crystal  symmetry  system  theory  remark  result
reaction MeCpH* → (MeCp)* + H* on Ir(111)  -  MeCpH: 1-methylcyclopentadiene  rev-vdW-DF2  this method missed its lab check  activation energy (Ea) relative to the adsorbed reactant state 0.58 eV; ETS relative to the gas-phase reactant -1.93 eV
reduced-density amorphous InGaZnO₄ (ρ = 5.53 g cm⁻³)  -  O atom (bonded to 3 In and 1 Ga; 3.54 Å from the defect) at an O vacancy holding one H (charge -1; as H on metal; the missing O was bonded to 2 In and 1 Zn; nearest metals In at 2.0 Å, In at 2.1 Å, Zn at 2.7 Å, Zn at 3.5 Å and In at 3.6 Å)  r²SCAN  such values missed their lab check; a learned potential made the glass; it may ionize in a larger cell; metals trap two of the electrons, and in HSE06 such forms are almost never as stable as charge +1  ¹⁷O C_Q -2.46 MHz; η (EFG) 0.28
the reaction TiCl3* → TiCl2* + Cl* on N/Ti-terminated TiN(100)  -  -  rev-vdW-DF2  this method puts whole depositions too far uphill  ΔrE for separately adsorbed species 0.54 eV
near-interface V_O, monoclinic HfO₂(001) on amorphous SiO₂  -  2.2 Å into the amorphous SiO2 from interface 1, total charge 0, reaction: among the atoms of Si-Si + a free H atom, a step that breaks Si-Si and Si-O and forms Si-H  RPBE  one path at one site in one model; a more direct path may be much lower; the start is hardly a minimum; not checked against measurements  ETS − EIS 0.13 eV
gas-phase reaction Mo((CH3)3CN)2(N(CH3)2)2 → Mo(CH3C(CH3)N)((CH3)3CN)(N(CH3)2)2 + CH3  -  -  rev-vdW-DF2//PBE0-D3(BJ)  not checked against measurements  reaction enthalpy ΔrH at T = 298 K 262.3 kJ mol⁻¹
hafnium zirconate  Cmmm  Cuᵢ center, at the chemical-potential limit giving the lowest formation energy, Δμ(Cu) = 0 eV (elemental reference)  r²SCAN with HSE06 band edges  a lower state may be missing; not checked against measurements  defect formation energy at the valence band maximum (q = +3) -3.91 eV; defect formation energy at the valence band maximum (q = +2) -3.05 eV; defect formation energy at the valence band maximum (q = +1) -0.87 eV; midgap formation energy 1.78 eV
hydrogenated amorphous silicon, with 10% H (modelled as H12Si108)  -  reaction Si-H + HF → Si-F + H2 of one molecule with one Si-H bond, at one 1.5 Å bond picked as typical, with the attacked Si bonded to H at 1.50, Si at 2.35, Si at 2.36 and Si at 2.36 Å, and the leaving H to 1 Si, at the transition state  r²SCAN+rVV10  a learned potential made the glass  imaginary vibrational frequency with the remaining glass atoms frozen 777 cm⁻¹; distance between the attacked Si and the leaving H 1.73 Å; Si–F distance (attacked atom to the molecule's F) 2.14 Å; F(molecule)–H(transferred) distance 1.29 Å; distance between the leaving H and the transferred H 0.91 Å
bulk solid MnCl₂  R-3m  etch reaction MnCl2(s) + Hacac(g) → MnCl(acac)(g) + HCl(g)  rev-vdW-DF2//r²SCAN+rVV10  only r2SCAN+rVV10 has a lab check's verdict  overall ΔE per removed atom 1.80 eV
[MoOCl₂(OH)₂(H₂O)]⁻ in aqueous solution  -  distorted octahedral, S = 1/2  B3LYP-D4/C-PCM with no outer waters  -  harmonic frequency of the highest-energy normal mode 3818 cm⁻¹
bare RuAl(110)  -  surface Al atom (bonded to 6 Ru and Al, and to O of the adsorbate; 0.1 Å above the adsorbate-free surface's top heavy atom) beside reacted NO (split into N (on Al and Ru) and O (on Al and Ru)), coverage 1.00 per nm²  r²SCAN on r²SCAN+rVV10 geometries  other products may be lower  ground-state Bader charge of Al 1.93 e; Al Bader charge (core-hole state, incl. hole charge) 0.86 e
zirconium  P6₃/mmc  Coᵢ diffusion  optB86b-vdW on r²SCAN geometries  the same calculation in r2SCAN missed its lab check; a lower path may be missing  highest saddle-point energy relative to the substitutional solute 0.07 eV
gaseous CuCl(PMe3)⁻  -  doublet, anion of: chloro(trimethylphosphine)copper  ωB97X-D3(BJ)  the ion is at best metastable  ZPE 3.136 eV
amorphous In-Ga-Zn-O (In:Ga:Zn = 1:2:1)  -  O atom (bonded to 1 In and 2 Ga; 2.84 Å from the defect) at an O vacancy holding one H (charge -1; as H on metal; the missing O was bonded to 1 In, 1 Ga and 1 Zn; nearest metals In at 2.0 Å, Zn at 2.1 Å, Ga at 2.6 Å, Ga at 3.2 Å and Zn at 3.5 Å)  r²SCAN  such values missed their lab check; a learned potential made the glass; metals trap two of the electrons, and in HSE06 such forms are almost never as stable as charge +1; includes a lasting rearrangement of the glass  ¹⁷O C_Q 4.77 MHz; η (EFG) 0.68
reactant complex of the gas-phase protolysis Rh(acac)(cod) + HI → Rh(cod)I + Hacac  -  singlet; Hacac: acetylacetone (enol), acac: acetylacetonate, cod: 1,5-cyclooctadiene  r²SCAN-D4//ωB97X-D3(BJ)  not checked against measurements  H_rel (298 K, separated reactants as zero) -54.9 kJ mol⁻¹
Pd₅SnP  P4/mmm  r²SCAN geometry  LAK + Boltzmann transport with a constant mean free path  the same calculation in r2SCAN missed its lab check; the mean Hall coefficient's sign depends on the scattering that is assumed  ordinary Hall coefficient R0 at 295 K in a weak field parallel to a (negative for electron-like carriers) -0.839 ×10⁻¹⁰ m³/C; low-field ordinary Hall coeff. (295 K, B ∥ c, n-type negative) -2.89 ×10⁻¹⁰ m³/C; ordinary RH at 295 K (low-field limit, directional average, negative if electron-like) -1.52 ×10⁻¹⁰ m³/C
otherwise hydrogen-covered germanium (001)-(2×1) surface  -  reaction SbH3(g) → SbH2* + H* (dissociative adsorption) at the two atoms of one dimer (bare Ge and bare Ge), surface supercell of 2.56 nm²  rev-vdW-DF2//r²SCAN+rVV10  not checked against measurements  adsorption energy of the reactant before it reacts (negative values mean binding) -0.62 eV; ΔE_rxn from the separated reactants to the product -1.73 eV